First-principles data

DFT-r2SCAN predicts that the (2 2 1) surface plane of PdRhNb6 in Pm-3 has a specific surface energy of 2.6 J m-2.
DFT-HSE06 gives HfBa6O8 in Fm-3m a theoretical direct band gap of 3.81 eV.
r2SCAN with the gap of HSE06, with independent particles predicts that Mn3Nd2Sb4S12 in P-1 (gap: HSE06, wavelength: 248, period: 100, width: 30, height: 200) has a n_film(248 nm) of 2.95 and a film extinction coefficient at 248 nm of 2.21.
Measurements on Pr (P63/mmc) find a work function of 2.7 eV (mean of literature values). r2SCAN+rVV10 predicts that the (1 1 1) surface plane of fcc praseodymium has a work function Φ of 3.3 eV.